{"formula": "the gas-phase dissociative electron attachment e⁻ + MoOBr4 → MoBr4 + O⁻", "xc": "B2GP-PLYP-D3(BJ)//ωB97X-D3(BJ)", "remark": "not checked against measurements", "thermochemical threshold at 0 K [eV]": 3.62}